Compound, Symmetry, Theory, Result
Ba2YFeO5, Cmc21, r2SCAN+U, G 32.3 GPa; elastic modulus (E) 84.8 GPa; Poisson's ratio 0.31; density 5.55 g/cm³; bulk modulus −V(∂P/∂V) 71.8 GPa; Ranganathan–Ostoja-Starzewski anisotropy index 2.5
Tl2PbZrTe4, C2/c, r2SCAN+rVV10, "number of electrons in occupied 6s states per Tl atom 1.9; thallium 6s band centre (filled states only, valence band top at zero) -5.57 eV; number of electrons in occupied 6p states per Tl atom 1.1; number of electrons in occupied 6s states per Pb atom 1.9; lead 6s band centre (filled states only, valence band top at zero) -8.21 eV; number of electrons in occupied 6p states per Pb atom 1.8"
BiMnO4, I41/a, r2SCAN+U, net magnetic moment μ 0.00 μ_B/atom
CrSbBr6, C2, r2SCAN+U+rVV10, electron effective mass along the b axis 5.8 m_0; me* at 9° from the ab-plane normal 6.0 m_0; electron effective mass along a direction 9° from [100] 22 m_0